Calculated properties

compound; space group; case; theory; remark; formation enthalpy [eV]
monoclinic Hg3Tl2Se4; C2/c, monoclinic; neutral antisite Hg on the Tl sublattice (Hg_Tl), supercell size: 36 atoms, reference: pure elements; HSE06; doubtful: it includes the strain energy of another functional's geometry; 1.44
cubic ZnScMg2; F-43m, cubic; neutral antisite Sc on the Mg sublattice (Sc_Mg) (next to 4 Mg and 4 Zn), supercell size: 32 atoms, reference: pure elements; MACE-MPA-0 (machine-learned potential); -; -0.04
monoclinic ordered In0.375Ga0.625P0.875As0.125; Cm, monoclinic; neutral In-site vacancy (V_In) (site 2 of 3), supercell size: 32 atoms, reference: pure elements; HSE06; doubtful: it includes the strain energy of another functional's geometry; 4.81
Ga2SSe2; I41md; neutral S-on-Se antisite, 50-atom cell, from the pure elements; LDA; doubtful: it includes the strain energy of another functional's geometry; -0.36
monoclinic SnAgYTe3; P2_1/m, monoclinic; neutral Te-site vacancy (V_Te) (next to 2 Sn and 3 Y), supercell size: 24 atoms, reference: pure elements; HSE06; doubtful: it includes the strain energy of another functional's geometry; 3.03
monoclinic In3AsSb2; Cm, monoclinic; neutral Sb interstitial (Sb_i), supercell size: 24 atoms, reference: pure elements; HSE06; doubtful: it includes the strain energy of another functional's geometry; 1.95
cubic Cu5U; F-43m, cubic; neutral Cu-site vacancy (V_Cu) (16-fold site), 24-atom cell, U-rich growth conditions; HSE06; doubtful: it includes the strain energy of another functional's geometry; -4.08
trigonal Sn5Cu2AgAu4; P3m1, trigonal; neutral antisite Ag on the Sn sublattice (Ag_Sn) (site 5 of 5), supercell size: 36 atoms, reference: pure elements; PBEsol; doubtful; 0.70
hexagonal Mo2WC3; P-62m, hexagonal; neutral B interstitial defect (B_i), supercell size: 36 atoms, reference: pure elements; r2SCAN; -; 0.67
Ru2Ni3CuAl6; P4mm; neutral Ni-on-Cu antisite, 48-atom cell, from the pure elements; AM05; doubtful: it includes the strain energy of another functional's geometry; -0.80
triclinic ordered In0.5Ga0.5BAs2; P1, triclinic; neutral antisite Ga on the In sublattice (Ga_In), supercell size: 32 atoms, reference: pure elements; r2SCAN; -; -0.57
monoclinic In4ScY3N8; Cm, monoclinic; neutral O interstitial defect (O_i), supercell size: 32 atoms, reference: pure elements; PBEsol; -; -0.08